With r²SCAN+rVV10, we obtain for a vacancy of oxygen at the 180-degree domain wall on (100) in polar orthorhombic (Pca21) HfO2 (with the tetragonal pattern reversed and the polar layers in register, charge +2, defect at (0.25, 0.25, 0.25) of the non-polar parent's cell, 4-fold O site, one defect per 51 Å² of wall, wall moving with oxygen crossing the cation plane) (remark: not checked against measurements) an energy barrier for moving the defect-free domain wall over the same wall area of 0.097 eV.
With RPBE//rev-vdW-DF2, we obtain for the decomposition of SiH2* to SiH* and H* on the Sc/Si-terminated (010) surface of ScSi indexed with c < a < b (remark: not checked against measurements; the program warned about an electronic state) an energy of reaction with all species adsorbed separately of -0.50 eV.